{"compound": "the transition state of the gas-phase protolysis AlH(CH3)2 + (CH3)2NNH2 → AlH(CH3N(CH3)NH)(CH3) + CH4", "system": "singlet path", "method": "ωB97X-D3(BJ)", "magnitude of the imaginary frequency [cm-1]": 1498, "Al-H distance (additional bond between the two reactants) [Å]": 1.79, "Al-H Mayer bond order (additional bond between the two reactants)": 0.18, "total Hirshfeld charge on the first reactant's atoms [e]": -0.04}
{"compound": "a-GaZnO (Ga:Zn = 1:1)", "system": "Ga atom (neighbours O at 1.82, 1.82, 1.85 and 1.88 Å; nearest metal Zn at 2.88 Å; 4.63 Å from the defect) at an O vacancy holding one H (charge 0; as H on metal; the missing O was bonded to 1 Ga and 2 Zn; nearest metals Ga at 1.7 Å, Zn at 2.0 Å, Zn at 2.1 Å, Ga at 2.9 Å and Zn at 3.3 Å)", "method": "HSE06 on r2SCAN geometries", "remark": "not checked against measurements; a learned potential made the glass; it may ionize in a larger cell; this method's Ga and In couplings were 30 to 70% too small in two measured radicals; the isotropic part lacks core polarization; this form is never the stable one in HSE06", "isotropic ⁶⁹Ga hyperfine coupling [MHz]": 101, "principal ⁶⁹Ga hyperfine value (smallest in size) [MHz]": 98.0, "principal ⁶⁹Ga hyperfine value (middle in size) [MHz]": 98.0, "principal ⁶⁹Ga hyperfine value (largest in size) [MHz]": 108}
{"compound": "rock-salt zirconium(III) nitride", "space_group": "Fm-3m, #225", "system": "diffusion of zirconium-site indium via zirconium vacancies, path: the lowest for long-range travel", "method": "PBEsol", "remark": "not checked against measurements", "migration barrier [eV]": 4.46}
{"compound": "S-for-Si substitution at the (114)[1-10] symmetric tilt grain boundary in WSi2 with the C11b structure", "system": "solute swapped for a Si atom 1.7 Å from the plane of the boundary, one per 0.82 nm² of boundary area", "method": "r²SCAN", "remark": "not checked against measurements", "segregation energy from a substitutional site in bulk WSi2 (negative if bound) [eV]": -1.28}
{"compound": "R3m InGaZnO4 with 11.1% of the In atoms replaced by Re (1.4×10²¹ cm⁻³)", "system": "ordered uncharged dopants in a crystal with separate gallium and zinc layers, r2SCAN-optimized lattice of the undoped material, spin-orbit effects ignored", "method": "LAK on r2SCAN geometries", "remark": "not checked against measurements", "calculated mean energy of the majority-spin Re d level in the gap (above the valence band edge) [eV]": 0.72, "calculated bottom of the majority-spin Re d level in the gap (above the valence band edge) [eV]": 0.57, "calculated top of the majority-spin Re d level in the gap (above the valence band edge) [eV]": 0.80, "filling of the majority-spin Re d level in the gap [%]": 100, "share on Re of the majority-spin Re d level in the gap [%]": 64}
{"compound": "gaseous AlCl2(NMe2)", "system": "name: dichloro(dimethylamido)aluminium", "method": "G0W0@ωB97X-D3(BJ)//ωB97X-D3(BJ)", "binding energy of occupied level 1 (counted from the highest, with levels of like energy grouped) [eV]": 9.2}
{"compound": "gaseous Ir(allyl)", "system": "name: (allyl)iridium", "method": "G0W0@ωB97X-D3(BJ)//ωB97X-D3(BJ)", "remark": "not checked against measurements", "binding energy of occupied level 1 (counted from the highest, with levels of like energy grouped) [eV]": 6.9, "binding energy of occupied level 2 (counted from the highest, with levels of like energy grouped) [eV]": 7.1, "binding energy of occupied level 3 (counted from the highest, with levels of like energy grouped) [eV]": 7.7, "binding energy of occupied level 4 (counted from the highest, with levels of like energy grouped) [eV]": 8.6, "binding energy of occupied level 5 (counted from the highest, with levels of like energy grouped) [eV]": 10.2, "binding energy of occupied level 6 (counted from the highest, with levels of like energy grouped) [eV]": 11.1}
{"compound": "Si3H8* → SiH3SiHSiH3* + H* on Br-precovered, Si-terminated Mo3Si(110) (7.4 Br/nm²)", "system": "lateral cell area: 1.35 nm²", "method": "r2SCAN+rVV10//rev-vdW-DF2", "remark": "the same calculation in rev-vdW-DF2 missed its lab check on clean surfaces' barriers; the layer rearranges into a higher form than its reference, and a lower one may exist; the saddle has no imaginary mode on a rigid slab", "reverse activation barrier from the separately adsorbed products [eV]": 0.44}
{"compound": "amorphous In-Ga-Zn-O (In:Ga:Zn = 10:1:1)", "system": "In atom (with a share of the trapped electrons; neighbours O at 2.11, 2.12 and 2.14 Å; H at 2.25 Å; nearest metal In at 2.87 Å; 1.47 Å from the defect) at an O vacancy with one H 2.3 Å away (charge -1; as H on metal; the missing O was bonded to 3 In; the metals nearest to the vacant site are In at 1.5 Å, In at 1.9 Å, In at 2.3 Å, In at 3.1 Å and In at 3.5 Å)", "method": "LAK on r2SCAN geometries", "remark": "such values missed their lab check, which had only other elements; a learned potential made the glass; it may ionize in a larger cell; metals trap two of the electrons, and in HSE06 such forms are almost never as stable as charge +1", "quadrupole coupling C_Q of ¹¹⁵In [MHz]": -179, "field-gradient asymmetry η": 0.39}
{"compound": "dissociation of adsorbed SiFI3 into adsorbed SiFI2 and I on Si/Ti-terminated C54 TiSi2(131) (a < b < c setting)", "method": "rev-vdW-DF2", "remark": "not checked against measurements; an adsorbate has partly split; close to its periodic image, so may depend on the cell's size", "reaction energy (each species adsorbed separately) [eV]": -1.40}
{"compound": "HfO2 on In3GaZn2O8 (both amorphous)", "system": "added Al atom (bonded to 5 O at 1.77 to 2.06 Å; 2.1 Å into the amorphous HfO2 from the interface) at an O vacancy with 2 Al in place of 2 Hf beside it (charge 0; 1.1 Å into the amorphous HfO2 from the interface) in a stack", "method": "HSE06 ΔSCF", "remark": "atoms' shifts narrowly missed their lab check; one small model of the interface; includes a wider rearrangement of the stack; atoms move off their sites", "core-level Al 2p binding energy (on a scale that puts the mean O 1s line of the amorphous HfO2 at 531 eV, calibrated to one measured line of each element) [eV]": 74.47}
{"compound": "cubic nickel monoaluminide (NiAl)", "space_group": "Pm-3m, #221", "system": "yttrium diffusing by the vacancy mechanism, occupying the Al lattice site, associated with a missing Al atom", "method": "optB86b-vdW on r2SCAN geometries", "remark": "not checked against measurements; activation energies built on it missed their lab check", "migration barrier (in all three dimensions) [eV]": 2.21, "top of the highest hop in which the guest moves (above the lowest guest-vacancy pair) [eV]": 2.21}
{"compound": "reaction Pt(CH3)2(CO)2* → Pt(CH2)(CH3)(CO)2* + H* on Si-terminated PtSi(011) (axes b < a < c) precovered with 2.5 H per nm²", "system": "lateral cell area: 1.58 nm²", "method": "RPBE//rev-vdW-DF2", "remark": "it may split as it lands", "activation barrier from the adsorbed reactant [eV]": 1.51}
{"compound": "tetragonal (P42/nmc) HfO2 with N on 3.12% of the anion sites and compensating vacancies on 1.56% of the O sites", "system": "clamped to the polar phase's (111) plane at 0% biaxial strain, in its own lowest orientation, Hf32O61N2 cell", "method": "PBEsol", "remark": "the same calculation in r2SCAN+rVV10 missed its lab check; the tetragonal cell is distorted, and is tetragonal only on average", "energy relative to the polar Pca21 film [meV per formula unit]": 51.2}
{"compound": "α-cristobalite SiO2(101) at a hydroxyl coverage of 4.9 nm⁻² (one OH per silanol Si)", "system": "reaction O-SiI3* + H2O → O-SiI2(OH)* + HI (co-reactant's ligand exchange; following O-H* + SiI4 → O-SiI3* + HI; the grafted Si is bonded to one O of the surface), lateral cell size 1.63 nm²", "method": "HSE06-D3(BJ)//r2SCAN+rVV10", "remark": "not checked against measurements", "adsorption energy before reaction (negative if bound) [eV]": -0.75, "reaction energy (from the separated reactants to the separated products) [eV]": -0.26, "reaction energy (from the separated reactants to the separated products, at the best site found) [eV]": -0.38, "reaction energy (from the separated reactants to the adsorbed products, before desorption) [eV]": -0.85, "desorption energy of the gaseous product [eV]": 0.60}
{"compound": "orthorhombic molybdenum mononitride (MoN)", "space_group": "Pnma, #62", "system": "P_i diffusion, at rest P takes a site of N and pushes that atom out, at the highest saddle for diffusion in three dimensions, P next to 1 N, host Mo displaced off the lattice sites", "method": "r²SCAN", "shortest P-N distance [Å]": 1.66, "distance of P from the nearest ideal Mo site (a vacated one) [Å]": 1.09, "length of P's hop [Å]": 1.72}